Within r2SCAN with the coupling to phonons, NaCl-type YAs is found to have a r2SCAN electronic specific heat coefficient γ, including any spin-orbit correction of 0.39 mJ/(mol K²).

Ti2VC3 (Immm) was studied in r2SCAN with the coupling to phonons, where its r2SCAN electronic specific heat coefficient γ, including any spin-orbit correction equals 7.43 mJ/(mol K²).